Simulation summary

ZrO2:Y (12.5 cat%) in the monoclinic P21/c phase with compensating V_O on 3.12% of sites, ε_xx = ε_yy = 0% referred to the polar phase's (001) plane, this phase's own lowest-energy orientation, one SQS realization, Zr28Y4O62 by PBEsol (remark: not checked against measurements; a more distorted form of the stress-free polar phase is lower) → energy relative to the polar Pca21 film -36.3 meV per formula unit
amorphous In-Ga-Zn oxide (In:Ga:Zn = 1:2:1), H on metal at an O vacancy holding two H (charge +2) by HSE06 on r²SCAN geometries (remark: such values missed their lab check, which had only other elements; a learned potential made the glass; some sites include a lasting rearrangement of the glass) → size of the quadrupole coupling C_Q of ²H (mean over 8 sites) 0.061 MHz, size of the quadrupole coupling C_Q of ²H (lowest of 8 sites) 0.035 MHz, size of the quadrupole coupling C_Q of ²H (highest of 8 sites) 0.079 MHz, scatter (1σ) of the size of the quadrupole coupling C_Q of ²H (over 8 sites) 0.016 MHz
GaN(0001), with NH2 on three in four of the top Ga atoms and NH3 on the rest, C atom (in CHO2, which has no bond to the surface; bonded to H and 2 O) of reacted HCOOH (split into CHO2 (with no bond to the surface) and H (on N)), coverage 0.95 per nm² by r²SCAN ΔSCF on r²SCAN+rVV10 geometries (remark: its lab check passed, but had no case like this; the slab has an unscreened polarization field; the slab's own field lowers the top's lines by roughly 0.2 eV against the substrate's; other products may be lower; less sure, as electrons probably drifted into a level that the hole pulls down) → core-level C 1s binding energy (from the vacuum level of the adsorbate-free surface, calibrated to one measured line) 291.65 eV
MgCl2 on ZrS2 (antiparallel heterobilayer, AbC AcB stacking), site letters run upward, cations lowercase and anions uppercase, layers constrained to equal in-plane lattice constants by LDA (remark: not checked against measurements) → valence band maximum relative to the vacuum above -6.352 eV, conduction band minimum relative to the vacuum above -5.466 eV
amorphous In-Ga oxide (In:Ga = 3:1), O atom (bonded to 3 In and 1 Ga at 1.87 to 2.38 Å), defect-free, quenched sample 5 by r2SCAN (remark: such values missed their lab check; a learned potential made the glass) → quadrupole coupling C_Q of ¹⁷O 2.55 MHz, field-gradient asymmetry η 0.82
aqueous oxidation of the Ge-Si bond of Ge(OH)2-Si on an edge of a ten-atom cage cut from silicon and capped with H, as on a (100) face, with Si elsewhere (a cluster model of SiGe) by peracetic acid, extra explicit H2O: 3, etchant: 1 mol/L, reaction type: multistep oxidation by r²SCAN-D4/SMD//B3LYP-D4 (remark: this method missed its lab check; ωB97M-V's barriers for Ge and SiGe are far above those from measured etch rates) → Gibbs energy barrier at 25 °C (largest rise from the reactants or any minimum reached first) 86.1 kJ/mol, log10 of the Eyring rate per bond in s⁻¹ (25 °C, 1 mol/L of etchant) -2.3
Ge(110) with one F on each top Ge atom, etch step Br2(g) → Br (on a further Ge) + Br (on the site's own Ge), with the surface's Ge-F and Ge-Ge parted, and Ge-F formed (the first reaction of Br2 near the Ge-Ge back bond of (*Ge)GeF3; once the site has reacted with 2 F2), 1.36 nm^2 surface supercell by r²SCAN+rVV10 → Br-Br distance at the transition state (a bond that the reaction breaks) 2.54 Å
monoclinic gallium oxide, N–H complex (N_{O}–H_{i}), O site surrounded by 3 Ga atoms averaging 1.87 Å away, m_tot(q = +1) = 1 μB, m_tot(q = 0) = 0 μB, q = +1 not in its ground-state configuration by HISS + one-dimensional multiphonon theory with HSE06 coupling (remark: one charge is never the lowest (negative U); the host also self-traps holes; from an extrapolated curve; other routes probably dominate; such values missed their lab check badly, and real capture can be far faster) → direct multiphonon capture cross-section at 300 K (hole capture at charge 0) 1.3e-16 cm²
near-interface oxygen interstitial in SiO2/4H-SiC(1-100), 4H-SiC side of interface 2, 0.0 Å deep, C_1Si_1 in the +1 state, Si_2 in the -2 state by HSE06 (remark: one site in one model; a metastable level; its rebonding leaves an atom further out short of a bond; the defect moves or rebonds away from this site; its depth differs with its charge; this method missed its lab check) → transition level above valence band of 4H-SiC (-1/-2) 2.22 eV, transition level below conduction band of 4H-SiC (-1/-2) 0.91 eV, transition level above valence band of amorphous SiO2 (-1/-2) 4.72 eV, transition level below conduction band of amorphous SiO2 (-1/-2) 2.75 eV
amorphous indium zinc oxide with an atomic In:Zn ratio of 1:1, O atom (bonded to 2 In and 2 Zn; 2.60 Å from the defect) at interstitial H (charge -1; as H on metal; nearest metals In at 1.8 Å, In at 1.9 Å, Zn at 2.9 Å, Zn at 3.0 Å and Zn at 3.2 Å) by r2SCAN (remark: not checked against measurements; a learned potential made the glass; usually not the lowest form at this charge; without the cell's charged background, about 0.2 eV higher per unit of positive charge; with the core hole its sign may differ) → initial-state O 1s binding-energy shift (relative to its element's mean in the defect-free film) -0.49 eV, initial-state O 1s binding-energy shift (relative to the same atom without the defect) -0.28 eV
a-In–Ga–Zn–O with cation ratio In:Ga:Zn = 5:1:3, Ga atom (bonded to 4 O; 2.71 Å from the defect) at interstitial H (charge -1; as a hydroxyl; nearest metals Zn at 2.6 Å, In at 2.6 Å, Ga at 2.6 Å, Zn at 2.6 Å and Ga at 2.7 Å) by HSE06 on r²SCAN geometries (remark: such values missed their lab check; a learned potential made the glass; it may ionize in a larger cell; metals trap two of the electrons, and in HSE06 such forms are almost never as stable as charge +1; includes a lasting rearrangement of the glass) → quadrupole coupling C_Q of ⁷¹Ga -22.1 MHz
CO2 adsorbate on the clean (111) surface of palladium, coverage 0.95 × 10¹⁴ cm⁻², molecular state by rev-vdW-DF2 (remark: the same calculation in r2SCAN+rVV10 missed its lab check) → adsorption energy (negative if bound) -0.18 eV
gas-phase dissociative ionization e⁻ + BMe2(SMe) → BMe2 + SMe⁺ (rearranged) + 2 e⁻ by CCSD(T)//ωB97X-D3(BJ) (remark: not checked against measurements) → thermochemical threshold energy at 0 K 12.45 eV
amorphous indium gallium oxide with an atomic In:Ga ratio of 1:5, hydroxyl's O at interstitial H (charge +1) by r²SCAN with a full core hole (remark: such values missed their lab check; a learned potential made the glass; some sites include a lasting rearrangement of the glass) → shift of the onset of the O K-edge absorption (relative to the same atom without the defect, highest of 32 sites) 2.74 eV, scatter (1σ) of the shift of the onset of the O K-edge absorption (over 32 sites) 0.48 eV, shift of the onset of the O K-edge absorption (relative to the same atom without the defect, mean over the 14 sites where it's bonded to 2 Ga) 1.80 eV, shift of the onset of the O K-edge absorption (relative to the same atom without the defect, mean over the 5 sites where it's bonded to 2 In and 1 Ga) 2.02 eV, shift of the onset of the O K-edge absorption (relative to the same atom without the defect, mean over the 9 sites where it's bonded to 1 In and 1 Ga) 1.40 eV, shift of the onset of the O K-edge absorption (relative to the same atom without the defect, mean over the 4 sites where it's bonded to 1 In and 2 Ga) 1.78 eV
β-silicon carbide, O–vacancy complex (OC–VSi), most stable geometry for each charge state by r2SCAN (remark: the spin is unsure; not checked against measurements) → relaxation volume (charge 0) -1.1 Å³, slope of the formation energy with tensile biaxial strain in the (001) plane (charge 0) 21 meV/%, slope of the formation energy with tensile strain under uniaxial stress along [110] (charge 0, minimum over orientations) -20 meV/%, slope of the formation energy with tensile strain under uniaxial stress along [110] (charge 0, maximum over orientations) 42 meV/%
zinc-blende ZnSe, Zn-site Sn (SnZn), spin magnetic moments of 1 and 0 μB in charge states +1 and 0, respectively by DD-r²SCAN + one-dimensional multiphonon theory with HSE06 coupling (remark: from an extrapolated curve; other routes probably dominate; such values missed their lab check badly, and real capture can be far faster) → direct multiphonon capture cross-section at 300 K (electron capture at charge +1) 6e-17 cm²
monoclinic zirconia, O-site As (AsO), O site with 4 Zr ligands, mean bond length 2.21 Å, net spin moment 1 μB when the charge is +4 and 0 μB when it is +3 by HISS (remark: it has rearranged away from the named sites; one charge is never the lowest (negative U)) → mass-weighted displacement ΔQ between the charge states (+4/+3) 2.04 amu^½ Å, largest displacement of an atom between the charge states (+4/+3) 0.10 Å
cubic yttrium oxide, H interstitial (H_{i}), total magnetic moment 1 μB for q = 0 and 0 μB for q = -1, metastable configuration at q = 0 by DD-r²SCAN (remark: one charge is never the lowest (negative U); the host also self-traps holes; from an extrapolated curve; such barriers missed their lab check, and real ones can be far lower) → classical capture barrier from the configuration-coordinate curves (hole capture at charge -1) 0.32 eV
W(110), with half a layer of O in threefold hollows (2×1), Hf atom (in Cl3Hf; bonded to 3 Cl, and to 2 O of the surface) of reacted HfCl4 (split into Cl3Hf (on O and W) and Cl (on W)), coverage 0.88 per nm² by r²SCAN ΔSCF on r²SCAN+rVV10 geometries (remark: not checked against measurements; other products may be lower; less sure for a transition metal in a compound) → core-level Hf 4f7/2 binding-energy shift (relative to Hf bonded to 4 Cl in gaseous HfCl4, after adding the adsorbate-free surface's work function) -2.62 eV, initial-state part of the Hf 4f7/2 shift (relative to Hf bonded to 4 Cl in gaseous HfCl4, after adding the adsorbate-free surface's work function) -0.11 eV, final-state (screening) part of the Hf 4f7/2 shift (relative to Hf bonded to 4 Cl in gaseous HfCl4, after adding the adsorbate-free surface's work function) -2.51 eV
ruthenium dioxide (RuO2) [P42/mnm], N interstitial (N_{i}), most stable site: N substituting for O with the O atom pushed out, N with 1 O neighbours, O atoms relaxed off their lattice sites by r2SCAN (remark: run without spin, though r2SCAN would give the crystal moments) → vibrational energy ħω of N in the fixed host (lowest of three modes) 37 meV, vibrational energy ħω of N in the fixed host (middle of three modes) 67 meV, vibrational energy ħω of N in the fixed host (highest of three modes) 117 meV
zinc blende AlN co-doped with 25% Mg and 25% Zr on the cation sites, σ = 0, single SQS configuration, Al24Mg12Zr12N48 by HSE06 on r²SCAN+rVV10 geometries (remark: not checked against measurements) → energy relative to the wurtzite phase -26.1 meV per formula unit
amorphous In-Ga-Zn oxide (In:Ga:Zn = 3:2:1), O atom (bonded to 2 In and 1 Zn; 2.55 Å from the defect) at an O vacancy (charge 0; the missing O was bonded to 1 Ga and 3 Zn; nearest metals Zn at 1.6 Å, Ga at 1.7 Å, Zn at 2.3 Å, Zn at 2.5 Å and In at 3.2 Å) by r2SCAN (remark: such values missed their lab check; a learned potential made the glass) → quadrupole coupling C_Q of ¹⁷O 5.34 MHz, field-gradient asymmetry η 0.33
α-quartz silica, P–H complex (P_{Si}–H_{i}), total magnetic moment 1 μB for q = -1 and 0 μB for q = -2, metastable configuration at q = -1 by DD-r²SCAN (remark: one charge is never the lowest (negative U); the pair isn't bound at some charges; such values missed their lab check) → emission width at 0 K (electron capture at charge -1) 0.69 eV, emission width at 0 K (hole capture at charge -2) 0.66 eV
an N dangling bond (backed by three Ga) near the interface of Al2SiO5 on GaN(0001), 1.1 Å into the GaN from interface 2, the N face, (000-1), of GaN against Al2SiO5, total charge +1, reaction: among the atoms of N-H + H on an anion, a step that breaks N-H and O-H and forms N-H and O-H by r2SCAN (remark: one path at one site in one model; a more direct path may be much lower; the reactants have a lower arrangement; only H's modes are counted; not checked against measurements) → zero-point correction to the forward barrier (with hydrogen) -0.119 eV, zero-point correction to the forward barrier (with deuterium) -0.085 eV, zero-point correction to the reverse barrier (with hydrogen) -0.120 eV, zero-point correction to the reverse barrier (with deuterium) -0.085 eV, zero-point correction to the reaction energy (with hydrogen) 0.000 eV, zero-point correction to the reaction energy (with deuterium) 0.000 eV